DFT results

r2SCAN+rVV10 gives a surface O atom (bonded to H and Si, and to Sn of the adsorbate; donating an H bond to O; 0.3 Å below the adsorbate-free surface's top heavy atom) beside intact adsorbed Sn(OMe)4 on α-cristobalite SiO2(101) slab with single (Q3) silanols at a coverage of 4.9 nm⁻² (coverage 0.61 per nm²) an O–H bond length of 0.98 Å, an O–Si bond length of 1.65 Å, a substrate–adsorbate bond distance d(O–Sn) of 2.41 Å and a H···A contact length of the donated hydrogen bond (A = O) of 1.89 Å.